compound  symmetry  system  functional  remark  net magnetization [μB/atom]  experiment
YbMn2Sb2  P-3m1  -  PBEsol+SOC  not the ground state; 4f moments left out  1.81  -
In2MnS2Se2  P1  -  vdW-DF-cx+U  -  0.71  -
F4MoN2  P-1  -  N12-SX  -  0.29  -
C6CrSi4Ti  Pmm2  -  r2SCAN+SOC  -  0.17  -
Cu2NiO2  P-3m1  -  HSE06  -  0.36  -
Sr-Pd-Ni compound SrPdNi4  P-6m2  -  optB86b-vdW  -  0.34  -
thallium vanadium fluoride Tl2VF6  Fm-3m  uniaxially strained by +1.6% along [111]  SCAN+rVV10  -  0.11  -
FeAl  Pm-3m  -  r2SCAN  -  0.39  -
FMnSe  P3m1  shear strain of +0.75% between the [11-20] and [1-100] directions  HSEsol  -  1.33  -
TiFeNiAl  F-43m  +1.5% biaxial strain in the (001) plane  r2SCAN  -  0.25  -
barium osmium bismuth oxide Ba2OsBiO6  R-3  under 3 GPa  r2SCAN  not the ground state  0.30  -
TbY2AuZn2  P-3m1  -  PBEsol  -  0.99  -
iron boride FeB  Cmcm  +1.2% (001) biaxial strain  r2SCAN+rVV10  -  0.98  unstrained FeB (FeB type, Pnma): saturation moment per atom 0.56 μB (bulk magnetic measurements)
ilmenite CoMnO3  -  -  PBEsol  -  0.00  saturation moment per atom 0.144 μB (ilmenite, extrapolated to 0 K and infinite field)
Ti-Cu-Al compound Ti2CuAl3  R-3m  -  r2SCAN+D3(BJ)-ATM  -  0.30  -
vanadium platinum sulfide VPt2S6  C2/m  -  rVV10  -  0.11  -